V2Fe3Ge (vanadium iron germanide) [P6_3/mmc, hexagonal]
functional: DFT-HSE06
computed E_g: 0.00 eV

C3MnN3Rb [P2_1/c, monoclinic]
functional: DFT-r2SCAN
mean net atomic charge of Rb from Bader analysis: 0.90 e
mean net atomic charge of Mn from Bader analysis: 1.45 e
mean net atomic charge of C from Bader analysis: 0.77 e
mean net atomic charge of N from Bader analysis: -1.55 e